Computed values

C10H8I2N2Pd [C2/c, no. 15] / r²SCAN+rVV10 / mean Bader atomic volume of nitrogen: 11.8 Å^3 / mean Bader atomic volume of hydrogen: 6.3 Å^3 / mean Bader atomic volume of palladium: 19.2 Å^3 / mean Bader atomic volume of carbon: 10.2 Å^3 / mean Bader atomic volume of iodine: 46.7 Å^3
BaLaPt2Sb2 [P-3m1, no. 164] / r²SCAN+rVV10 / platinum 5d occupation number per atom: 9.2 / Pt 5d-band center vs. EF (occupied states): -2.91 eV / antimony 5s occupation number per atom: 1.6 / Sb 5s-band center vs. EF (occupied states): -9.46 eV / antimony 5p occupation number per atom: 3.9 / Sb 5p-band center vs. EF (occupied states): -2.67 eV
CuMn4InSe8 [F-43m] / r²SCAN / d(log moment)/d(log volume): 0.51 / bulk modulus: 67.1 GPa
TiNi9In2 [P4/mmm, no. 123] / r²SCAN / optical absorption per unit volume of a small spherical particle in water between 400 and 700 nm: 15 μm²/μm³ / optical absorption per unit volume of a small spherical particle in water between 700 and 1350 nm: 2.6 μm²/μm³